With DFT (PBEsol), we obtain for AgSn3 in Pm-3m (+4.5% shear strain between [001] and [110]) (remark: doubtful) a density of states within about 0.2 eV of the Fermi level of 0.394 states/eV per atom.

With DFT (PBE), we obtain for Nb2VCN2 in I4mm a density of states within about 0.2 eV of the Fermi level of 0.648 states/eV per atom, a spin polarisation near the Fermi level of 27.76 %, a largest spin moment on one atom of 0.853 μB, a Drude plasma energy (mean over directions) of 6.152 eV, a Drude plasma energy (in the basal plane) of 6.904 eV and a resistivity times mean free path, ρλ (mean over directions) of 6.674 10⁻¹⁶ Ω m².

With rev-vdW-DF2, we obtain for TiSSe in P3m1 a density of states within about 0.2 eV of the Fermi level of 0.222 states/eV per atom and a mean Fermi velocity of 3.479 10⁵ m/s.

Calculations on PdS2 in P-3m1 with DFT-LDA yield a density of states within about 0.2 eV of the Fermi level of 0.334 states/eV per atom and an energy relative to the Pbca structure of 30.69 meV/atom.

With DFT (PBE), we obtain for InHg in R-3m (biaxially strained by -0.75% in the (0001) plane) a density of states within about 0.2 eV of the Fermi level of 0.442 states/eV per atom, a mean Fermi velocity of 12.01 10⁵ m/s and a mean in-plane stress, positive in tension of -0.254 GPa.

With DFT (PBE), we obtain for RuPbGeTaO6 in F-43m a density of states within about 0.2 eV of the Fermi level of 0.331 states/eV per atom, a spin polarisation near the Fermi level of -67.55 % and a largest spin moment on one atom of 0.775 μB.

With DFT (PBE), we obtain for Ni2YSi2 in I4/mmm a density of states within about 0.2 eV of the Fermi level of 0.624 states/eV per atom.

Calculations on NiPd2PtSi2 in P-4m2 with r2SCAN meta-GGA yield a density of states within about 0.2 eV of the Fermi level of 0.478 states/eV per atom.

Calculations on Ti2CNb in R-3m (under 2 GPa) with DFT (PBE) yield a density of states within about 0.2 eV of the Fermi level of 1.036 states/eV per atom and a mean Fermi velocity of 2.734 10⁵ m/s.

With WC, we obtain for Ba2RuNbO6 in P4/mmm (+3% uniaxial strain along [110], other dimensions held) a density of states within about 0.2 eV of the Fermi level of 0.323 states/eV per atom, a spin polarisation near the Fermi level of -23.86 % and a largest spin moment on one atom of 0.781 μB.

With r2SCAN meta-GGA, we obtain for Pt4Pd in C2/m a density of states within about 0.2 eV of the Fermi level of 1.720 states/eV per atom.

With DFT (PBE), we obtain for W2VN3 in Amm2 (strained +2.25% in shear between [010] and [100]) a density of states within about 0.2 eV of the Fermi level of 0.517 states/eV per atom, an energy relative to the unstrained cell of 2.533 meV/atom and a shear stress of 3.625 GPa.

With revPBE, we obtain for Ni3PtSi4 in Pm a density of states within about 0.2 eV of the Fermi level of 0.301 states/eV per atom.

With DFT (PBEsol), we obtain for TiPdNi2Si4 in Pm a density of states within about 0.2 eV of the Fermi level of 0.575 states/eV per atom.

With DFT (PBEsol), we obtain for WNBr in Cmmm a density of states within about 0.2 eV of the Fermi level of 0.671 states/eV per atom.

With DFT (PBEsol), we obtain for Ni3PdGe2Si2 in Pm (uniaxial [001] strain of +3%) a density of states within about 0.2 eV of the Fermi level of 0.322 states/eV per atom, an energy relative to the unstrained cell of 3.517 meV/atom and a uniaxial stress, positive in tension of 3.017 GPa.